* amorphous HfO2 with 6.7 OH groups/nm², surface Hf atom (bonded to 6 O, and to O of the adsorbate; 3.2 Å below the adsorbate-free surface's top heavy atom) beside intact adsorbed SiMe3(OMe), coverage 0.84 per nm²: PBEsol ΔSCF on r2SCAN+rVV10 geometries (remark: its lab check passed, but had no case like this; one small patch, and a learned potential made the glass; its calibration, in a metal, may not carry over; less sure for a transition metal in a compound) BE(Hf 4f7/2) relative to E_vac of the surface prior to adsorption (single-line experimental calibration) 20.45 eV